r²SCAN run on Ti4TaCo3 (space group P4/mmm), +1.6% uniaxial strain along [110], other dimensions held finished: density of states within about 0.2 eV of the Fermi level = 0.973 states/eV per atom, energy relative to the unstrained cell = 2.802 meV/atom, uniaxial stress, positive in tension = 4.069 GPa
PBEsol run on LaBiO2S (space group I4mm) (remark: doubtful: two programs disagree under PBEsol) finished: mean electronic relative permittivity = 7.976, long-wavelength refractive index (mean over directions) = 2.824, birefringence (extraordinary less ordinary index) = -0.135